bare C54-TiSi2(001), surface Ti atom (bonded to H and 8 Si, and to C of the adsorbate; level with the adsorbate-free surface's top heavy atom) beside reacted Ta(NMe2)5 (split into C8H24N4Ta (on Si and Ti) and C2H6N (on Ti)), coverage 0.64 per nm² by PBEsol ΔSCF on r2SCAN+rVV10 geometries (remark: its lab check passed, but had no case like this; the thin slab distorts; the surface is metastable, as it has a lower form; other products may be lower) → Ti 2p3/2 binding energy shift relative to the substrate peak 0.38 eV
bare TiN(100) surface, surface Ti atom (bonded to 5 N, and to O of the adsorbate; 0.1 Å above the adsorbate-free surface's top heavy atom) beside intact adsorbed NO, at a coverage of 0.86/nm² by PBEsol ΔSCF on r2SCAN+rVV10 geometries (remark: its lab check passed, but had no case like this) → Ti 2p3/2 binding energy shift relative to the substrate peak 0.42 eV
bare TiO₂ anatase (101) surface, surface Ti atom (bonded to 5 O, and to O of the adsorbate; 0.6 Å below the adsorbate-free surface's top heavy atom) beside intact adsorbed MoO2Cl2, at a coverage of 0.86/nm² by HSE06 ΔSCF on r2SCAN+rVV10 geometries (remark: its lab check passed, but had no case like this; partly dissociated, with a bond stretched by over 18%; less sure for a transition metal in a compound) → Ti 2p3/2 binding energy shift relative to the substrate peak 0.03 eV